Simulation summary

r²SCAN predicts that triclinic ZrTa3Pt2Ge4 (space group P-1, #2) has a formation energy from the elements of -0.5 eV/atom.
SCAN predicts that monoclinic Pb3Hg2ZnTe6 (space group Cm, #8) (remark: doubtful: it includes the strain energy of another functional's geometry) has a formation energy from the elements of -0.2 eV/atom.
SCAN+rVV10 predicts that rhombohedral V3CrN4 (space group R-3m, #166) (remark: doubtful: it includes the strain energy of another functional's geometry) has a formation energy from the elements of -1.2 eV/atom.
r²SCAN predicts that Rh7Ni2 (space group P-31m) has a formation energy from the elements of 0.0 eV/atom.
r²SCAN gives orthorhombic Mn2IrCo2CuAl2 (space group I222, #23) (remark: doubtful: it includes the strain energy of another functional's geometry) a formation energy from the elements of -0.5 eV/atom.
r²SCAN gives monoclinic Ga2AlPSe3 (space group Cm, #8) a formation energy from the elements of -0.7 eV/atom.
GGA-PBEsol gives orthorhombic CaAuGa (space group Pnma, #62) a formation energy from the elements of -0.7 eV/atom.
PET-OMat-S (machine-learned potential) gives trigonal Ti5TaSiC3 (space group P3m1, #156) a formation energy from the elements of -0.5 eV/atom.
SevenNet-l3i5 (machine-learned potential) predicts that monoclinic Cr8Co6PdPt (space group P2/m, #10) (remark: doubtful: it relaxed to a cell whose proportions differ from the given one's by over 8%) has a formation energy from the elements of 0.0 eV/atom.
GGA-PBEsol gives monoclinic Ba3Zn2Sn4 (space group C2/m, #12) a formation energy from the elements of -0.6 eV/atom.
r²SCAN predicts that tetragonal BaPbHfNbO6 (space group P4/nmm, #129) has a formation energy from the elements of -3.0 eV/atom.
PET-OMat-S (machine-learned potential) gives tetragonal Cs2HfClBr5 (space group I4mm, #107) a formation energy from the elements of -1.9 eV/atom.
r²SCAN+D3(BJ) gives rhombohedral ordered In0.5Ga0.5Te0.5S0.5 (space group R3m, #160) (ordered Cm structure with 100% unlike-atom pairs) a formation energy from the elements of -0.6 eV/atom.
GGA-PBEsol predicts that Ba3HfSnO7 (space group I4mm) has a formation energy from the elements of -2.9 eV/atom.
DFT-LDA predicts that hexagonal Ti3Te4 (space group P63/m, #176) has a formation energy from the elements of -0.8 eV/atom.
r²SCAN gives orthorhombic SnSc2Se2Te2 (space group Imm2, #44) a formation energy from the elements of -1.2 eV/atom.